1. gaseous Co(OMe), name: methoxocobalt: r²SCAN-D4//ωB97X-D3(BJ) (remark: not checked against measurements; a ground state's spin is unsure) adiabatic ionization energy 7.57 eV, vertical electron affinity 1.16 eV, adiabatic electron affinity 1.22 eV
2. wet-chemical oxidation of the Si-H bond in a SiH(SiH3)2-H cluster representing silicon by aqueous HO2⁻, 1 further explicit water, etchant at 1 mol/L, multistep oxidation: r²SCAN-D4/SMD//B3LYP-D4 (remark: this method missed its lab check; with so few waters the separated reactants lie too high, so the etchant seems too reactive) Gibbs energy of the reactant complex relative to the separated reactants (25 °C) 24.2 kJ/mol, Gibbs energy of the intermediate relative to the separated reactants (adduct, 25 °C) 6.2 kJ/mol, Gibbs energy of the second transition state relative to the separated reactants (H-O forms, Si-H breaks and O-O breaks, 25 °C) 23.2 kJ/mol, Gibbs energy of the product complex relative to the separated reactants (25 °C) -416.1 kJ/mol
3. CCHCHCHCH ring adsorbed on Rh(111): rev-vdW-DF2 (remark: this method missed its lab check) formation energy (against CH4(g) and H2(g)) 4.81 eV
4. Mo(110) with 0.9 F/nm² on the terrace, etch step *MoO2F + *F → MoO2F2(g) (the Mo is an adatom, and takes F from the terrace), surface unit cell of 1.12 nm²: r²SCAN+rVV10 zero-point correction to the activation barrier 0.00 eV, zero-point correction to the reaction energy (to the separated products) 0.03 eV
5. CH2C(CH2)CH2O* on Ru(10-11): rev-vdW-DF2 (remark: this method missed its lab check) formation energy (against CH4(g), H2O(g) and H2(g)) 2.38 eV
6. wurtzite AlN (space group P63mc), Ge on N's site, net spin 0 μB at charge +5 and 1 μB at charge +4: HISS (remark: one charge is never the lowest (negative U); an unsure charge correction; such values missed their lab check) vertical emission energy if radiative (electron capture at charge +5) 3.01 eV, vertical photoionization energy (hole release from charge +5) 3.61 eV
7. hydroxylated monoclinic ZrO2(-111), with 4.5 bridging OH per nm², bis(ethylcyclopentadienyl)ruthenium adsorbed on a full inhibitor layer of butanal (bound by butanal + H* → C4H9O*; 3.0 per nm²), 1.33 nm² cell: HSE06-D3(BJ)//r²SCAN+rVV10 (remark: not checked against measurements) molecular adsorption energy (negative if bound) -0.75 eV
8. amorphous InGaZnO4 of low density (5.24 g/cm³), In atom (bonded to 5 O at 2.04 to 2.29 Å), defect-free, quenched sample 3: LAK on r²SCAN geometries (remark: such values missed their lab check, which had only other elements; a learned potential made the glass; the sign means little, as η is near 1) quadrupole coupling C_Q of ¹¹⁵In 143 MHz